Simulation summary

AlZnY2 in Amm2 | HSE12s | density of states N(E) averaged over approximately EF ± 0.4 eV: 0.761 states/eV per atom
Al4CuPd2 in P4/mmm, Sn on the Al site (SnAl), sublattice concentration 1/16 | HSE06 | density of states N(E) averaged over approximately EF ± 0.4 eV: 0.245 states/eV per atom